Simulation summary

crystal; space group; case; theory; DOS near EF (about ±0.2 eV) [states/eV per atom]; degree of spin polarisation around EF [%]; largest local magnetic moment (spin contribution) [μB]
NiVO4 (nickel vanadium oxide); C2/m, No. 12; (001) surface plane, 6.0 Å thick film; DFT (PBEsol); 0.201; -28.62; 0.813